{"compound": "ZrSSe", "space_group": "P3m1, #156", "system": "2D sheet, 2 layers thick", "method": "r2SCAN+D3(BJ)", "cleavage energy [J/m²]": 0.35}
{"compound": "PdAs2", "space_group": "Pa-3", "system": "(001) surface, 11.9 Å film", "method": "DFT-PBE", "remark": "doubtful", "density of states within about 0.2 eV of the Fermi level [states/eV per atom]": 0.228}
{"compound": "Pb3ZrTi2O9", "space_group": "P4mm", "system": "F substituting for O (site 6 of 6), 1 in 18", "method": "DFT-PBE", "remark": "doubtful", "net spin moment of the cell [μB]": 0.250, "largest spin moment on one atom [μB]": 0.089}
{"compound": "chalcopyrite BeSiN2", "space_group": "I-42d", "system": "(110) surface, 8.6 Å film", "method": "rSCAN", "ionization potential [eV]": 6.51}
{"compound": "WSSe", "system": "neutral W vacancy in a sheet, 36-atom cell", "method": "DFT-r2SCAN", "remark": "doubtful", "ionization potential [eV]": 5.06}
{"compound": "BaSrTiPbO6", "space_group": "Pmm2, #25", "method": "DFT-PBE", "remark": "doubtful", "hole mass (harmonic mean over directions) [m_e]": 1.323, "shear modulus (Hill average) [GPa]": 49.06, "Young's modulus (Hill average) [GPa]": 125.0, "Poisson's ratio (Hill average)": 0.274, "longitudinal speed of sound in a polycrystal [km/s]": 4.919, "transverse speed of sound in a polycrystal [km/s]": 2.745}
{"compound": "WTiSiGe", "space_group": "Pmm2, #25", "system": "neutral Ge antisite on the W site, periodic cell with 32 atoms", "method": "WC", "density of states within about 0.4 eV of the Fermi level [states/eV per atom]": 0.474}
{"compound": "CuAl2-type iron distannide(101)", "system": "d_slab = 4.1 Å", "method": "PET-OMat-S (machine-learned potential)", "remark": "not the ground state", "surface energy [J/m²]": 0.69}
{"compound": "Mn2CoZnF8", "space_group": "P2/m", "method": "LDA+U", "largest spin moment on one atom [μB]": 4.647, "energy of mixing from Co3ZnF8 and Mn3ZnF8 in the P2/m structure [meV/atom]": 1.912}
{"compound": "MnPt3", "system": "film, in (111) orientation,, thickness t ≈ 9 Å", "method": "DFT-PBE", "density of states within about 0.2 eV of the Fermi level [states/eV per atom]": 0.961, "spin polarisation near the Fermi level [%]": 1.44, "largest spin moment on one atom [μB]": 3.912}
{"compound": "B11 ZrAg", "space_group": "P4/nmm", "system": "(100) surface, 6.9 Å film", "method": "DFT-PBEsol", "mean distance to the nearest neighbour [Å]": 2.847, "distance between the film's outermost nuclei [Å]": 5.186, "shortest distance between two atoms [Å]": 2.836}
{"compound": "MgTaVO6", "space_group": "Amm2, #38", "method": "DFT-PBE", "remark": "doubtful: the cell isn't fully relaxed", "volume [Å³ per atom]": 16.1}
{"compound": "HfTiSi2(010)", "space_group": "Pmc21, #26", "system": "d_slab = 10.2 Å", "method": "DFT (LDA)", "remark": "doubtful: it includes the strain energy of another functional's geometry", "surface energy [J/m²]": 2.75}
{"compound": "Ni2GeSi(100)", "space_group": "Pmn21, #31", "system": "d_slab = 8.5 Å", "method": "AM05", "remark": "doubtful: it includes the strain energy of another functional's geometry", "surface energy [J/m²]": 1.99}
{"compound": "Ca4In2N", "space_group": "I41/amd, #141", "system": "neutral N monovacancy, periodic cell with 28 atoms", "method": "DFT-PBEsol", "mean outward shift of the defect site's first shell of neighbours [Å]": 0.119, "largest shift of a host atom [Å]": 0.181}
{"compound": "hcp copper(0001)", "system": "d_slab = 6.3 Å", "method": "DFT-PBE", "distance between the film's outermost nuclei [Å]": 4.158, "shortest distance between two atoms [Å]": 2.557}
{"compound": "YTaW4", "space_group": "F-43m, #216", "system": "neutral Ta antisite on the W site, periodic cell with 24 atoms", "method": "DFT-PBEsol", "density of states within about 0.4 eV of the Fermi level [states/eV per atom]": 0.511}
{"compound": "Rb3NaMg4F12", "space_group": "Im-3m, #229", "method": "DFT-PBE", "remark": "doubtful", "hole mass (harmonic mean over directions) [m_e]": 2.646}
{"compound": "magnesium metasilicate", "space_group": "C2/m, #12", "system": "N on the O site (site 2 of 3), sublattice concentration 1/18", "method": "HSE06@PBE", "calculated widest gap near the Fermi level [eV]": 3.248, "calculated gap between filled and empty levels [eV]": 2.541, "net spin moment of the cell [μB]": 1, "largest spin moment on one atom [μB]": 0.271, "experiment": "undoped MgSiO3 (enstatite, Pbca): band gap = 8.8 eV (300 K, normal-incidence specular reflectance)"}
{"compound": "HfGeO4", "space_group": "Cmmm", "system": "(100) surface, 12.9 Å film", "method": "HSE06@PBE", "calculated band gap [eV]": 2.92}
{"compound": "In2GaP2As(010)", "space_group": "Imm2, #44", "system": "d_slab = 8.2 Å", "method": "PBE0@PBE", "calculated band gap [eV]": 2.36}
{"compound": "Co2Ta3Nb3S12", "space_group": "P321", "method": "PET-OMat-S (machine-learned potential)", "bulk modulus [GPa]": 80}
{"compound": "NiCu(110)", "space_group": "C2/m, #12", "system": "d_slab = 9.6 Å", "method": "PET-OMat-S (machine-learned potential)", "surface energy [J/m²]": 2.21}
{"compound": "TiGeSi(100)", "space_group": "C2/c, #15", "system": "d_slab = 8.5 Å", "method": "DFT-r2SCAN", "calculated band gap [eV]": 0.00}